Ta5Co [C2/m, no. 12] by DFT-r2SCAN → Co-site bond length averaged over the 8 nearest neighbours 2.740 Å
CoSn [P21/m] by DFT-r2SCAN → Co-site bond length averaged over the 8 nearest neighbours 2.605 Å